DFT results

Formula	Symmetry	Case	Functional	Result
C	Fd-3m	substitutional nitrogen (N_C), charge -1, C3v symmetry, atom: the defect's N, with 3 C as neighbours	DFT-r2SCAN	highest single-atom vibrational wavenumber with all other atoms frozen 1020 1/cm; Einstein wavenumber along the intermediate principal axis (all other atoms fixed) 1003 1/cm; ν̃_E (softest axis, all other atoms fixed) 690 1/cm
3C-SiC	F-43m	boron at the silicon position paired with nitrogen at the carbon position (B_Si–N_C), 3C polytype, charge 0, C3v symmetry, atom: the defect's B, with 3 C as neighbours	PBEsol at r²SCAN's lattice	highest single-atom vibrational wavenumber with all other atoms frozen 729 1/cm